Simulation summary

Within r²SCAN+rVV10, face-centered cubic Ag (111) on orthorhombic Rb2Se3 (110) (remark: this method failed a lab check: work of separation) is found to have a work of separation of 0.562 J m⁻².
cubic ScAs (100) on tetragonal CdAs2 (100) was studied in r²SCAN+rVV10 (remark: this method failed a lab check: work of separation), where its work of separation equals 0.693 J m⁻².